Calculated properties

Crystal; Theory; Remark; Segregation energy relative to the same defect in bulk CuAl2 (negative = favourable) [eV]
diffusion of the pair of substitutional S and a vacancy on Al sites along the (112)[1-10] symmetric tilt grain boundary in θ-CuAl2; RPBE; "not checked against measurements; the defect's lowest form includes an antisite, and might come apart"; -0.99